Computed values

PBEsol ΔSCF on HSE06 geometries run on a-HfO2-coated a-InGa3Zn2O8, Hf atom (bonded to 6 O at 2.04 to 2.22 Å; 5.2 Å from the defect's centre; at the interface) at an O vacancy with added N (charge +4; spin moment 1 μB; at the interface) in a stack (remark: atoms' shifts narrowly missed their lab check; one small model of the interface; includes a wider rearrangement of the stack; atoms move off their sites; the frozen core made Hf's shifts 21% too large in test molecules) finished: Hf 4f core-level shift in the initial-state approximation, relative to the average for atoms inside the amorphous HfO2 in the absence of the defect = 0.38 eV, total minus initial-state Hf 4f BE shift, both measured from the mean line inside the amorphous HfO2 with the defect absent = -0.01 eV